First-principles data

formula; symmetry; theory; density of states N(E) averaged over approximately EF ± 0.4 eV [states/eV per atom]
triclinic TaNbC2; #2; DFT-PBEsol; 0.337